Simulation summary

Task: estimate the optB86b-vdW result for a neutral silicon monovacancy (V_Si) (site 2 of 3) in AuPt3Si4Sr2 (P-4m2, tetragonal) (40-atom cell).
Answer: density of states within about 0.4 eV of the Fermi level 0.469 states/eV per atom

Q: What does PBEsol give for a film, in (110) orientation, of AuBiPd2 (about 9 Å thick, with Cu for the outermost Au)?
A: The calculated band gap is 0.00 eV.

Q: What does PBEsol give for a substitutional lead impurity at the platinum site (Pb_Pt) in Fe2Ni3Pt2 (I4/mmm, tetragonal) (1 in 10)?
A: The density of states within about 0.4 eV of the Fermi level is 1.229 states/eV per atom, the spin polarisation near the Fermi level is -47.89 %, the net spin moment of the cell is 38.34 μB and the largest spin moment on one atom is 2.760 μB.

Q: What does LDA give for the (110) surface of Hf5RuRh4 (P4/mmm) (9.3 Å film)?
A: The calculated band gap is 0.00 eV.

Q: What does HSE06 give for a neutral O vacancy in SrCu3O4 (Pm-3n) (32-atom cell, from the pure elements) (remark: doubtful: it includes the strain energy of another functional's geometry)?
A: The defect formation energy is 0.75 eV.

Task: estimate the WC result for a substitutional lutetium impurity at the titanium site (Lu_Ti) in MoSi2-type PdTi2 (I4/mmm, tetragonal) (1 in 18) (remark: doubtful: it includes the strain energy of another functional's geometry).
Answer: substitution energy 0.54 eV

Task: estimate the r2SCAN result for the Al5Co2Ni2Pt(101) surface (P4/mmm, tetragonal) (8.3 Å film) (remark: doubtful).
Answer: work function 4.20 eV

Q: What does HISS give for a neutral palladium antisite on the hafnium site (Pd_Hf) in Hf2MgPd9 (P4/mmm, tetragonal) (24-atom cell)?
A: The density of states within about 0.4 eV of the Fermi level is 0.362 states/eV per atom.

Task: estimate the r2SCAN result for the (11-20) surface of HfNb2VN4 (P3m1) (4.4 Å film).
Answer: mean distance to the nearest neighbour 1.984 Å, distance between the film's outermost nuclei 2.959 Å and shortest distance between two atoms 1.878 Å

Task: estimate the r2SCAN result for the (110) surface of LiNbFeSn (F-43m) (4.3 Å film) (remark: doubtful).
Answer: net moment 0.54 μB/atom

Task: estimate the r2SCAN result for a substitutional bromine impurity at the iodine site (Br_I) in bismuth selenide iodide (Pnma, orthorhombic) (1 in 8).
Answer: substitution energy -0.35 eV

Task: estimate the r2SCAN result for RbMn3Cr2S8 (C2/m) (remark: doubtful: it includes the strain energy of another functional's geometry).
Answer: energy of mixing from RbCr5S8 and RbMn5S8 in the C2/m structure 4.549 meV/atom

Task: estimate the r2SCAN+D3(BJ) result for a substitutional phosphorus impurity at the selenium site (P_Se) (site 1 of 3) in HfSe3TeZr (P-3m1, trigonal) (1 in 18).
Answer: density of states within about 0.4 eV of the Fermi level 0.177 states/eV per atom

Task: estimate the LDA result for Cu3FS3Te (R3m, rhombohedral).
Answer: calculated widest gap near the Fermi level 0.200 eV and calculated gap between filled and empty levels 0.200 eV

Q: What does HSE06 give for the FePt2W(110) surface (P4/mmm, tetragonal) (7.7 Å film) (remark: doubtful: it includes the strain energy of another functional's geometry)?
A: The surface energy is 2.67 J/m2.

Q: What does PBEsol give for a substitutional arsenic impurity at the selenium site (As_Se) in AuSeTl (C2/m, monoclinic) (1 in 12) (remark: doubtful: the average over energy may be far from the value at the Fermi level itself, and can even change the other way)?
A: The density of states within about 0.4 eV of the Fermi level is 0.192 states/eV per atom.